Computed values

## a-HfO₂ with an OH site density of 6.7 sites/nm², reaction O-[C3H7Cl2Si]* + Hf(NMe2)4 → O-Hf(NMe2)3* + [C3H7Cl2Si]NMe2* (Hf(NMe2)4 = tetrakis(dimethylamido)hafnium) at a full inhibitor layer of trichloro(propyl)silane (bound by Si(nPr)Cl3 + H* → SiC3H7Cl2* + HCl; 2.5 per nm²), less one molecule per cell,, 1.19 nm² cell, gas at 10 Pa
transition-state theory on rev-vdW-DF2//r²SCAN+rVV10 results
remark: not checked against measurements; a higher saddle may lie on the way; an unconfirmed saddle; one patch of a glass that a learned potential made; with estimated vibrations
common logarithm of the forward reaction rate coefficient (per second, from the adsorbed state) at 250 °C: 3.7

## a-SiO₂ with an OH site density of 4.1 sites/nm², reaction O-H* + RuO4 → O-RuO3(OH)* at a full inhibitor layer of methanesulfonic acid (bound by MeSO3H + OH* → CH3SO3* + H2O; 3.4 per nm²), less one molecule per cell,, 1.45 nm² cell, gas at 10 Pa
transition-state theory on rev-vdW-DF2//r²SCAN+rVV10 results
remark: not checked against measurements; one patch of a glass that a learned potential made; the slab has a lower form; with estimated vibrations
common logarithm of the forward reaction rate coefficient (per second, from the adsorbed state) at 250 °C: -1.2

## amorphous Si3N4 with 4.3 NH2 and 4.3 NH per nm², reaction N-H* + Ru(EtCp)(dmpd) → N-Ru(dmpd)* + EtCpH (Ru(EtCp)(dmpd) = (2,4-dimethylpentadienyl)(ethylcyclopentadienyl)ruthenium), 1.16 nm² cell, gas at 10 Pa
transition-state theory on rev-vdW-DF2//r²SCAN+rVV10 results
remark: this method missed its lab check on sticking probabilities; crowded by its periodic images; its edge-sharing tetrahedra may be unusually reactive; one patch of a glass that a learned potential made; the slab has a lower form; with estimated vibrations
common logarithm of the forward reaction rate coefficient (per second, from the adsorbed state) at 250 °C: -6.5

## a-Al₂O₃ with an OH site density of 7.2 sites/nm², reaction [C5H7O2]* + MoOCl4 → Cl* + [C5H7O2]MoOCl3* at a full inhibitor layer of acetylacetone (enol) (bound by Hacac + OH* → C5H7O2* + H2O; 3.6 per nm²), 1.11 nm² cell, gas at 10 Pa
transition-state theory on HSE06-D3(BJ)//r²SCAN+rVV10 results
remark: not checked against measurements; a higher saddle may lie on the way; an unconfirmed saddle; one patch of a glass that a learned potential made; the adsorbed precursor is ionized, so this holds only at about one per cell; the slab has a lower form; with estimated vibrations
common logarithm of the forward reaction rate coefficient (per second, from the adsorbed state) at 400 °C: -11.6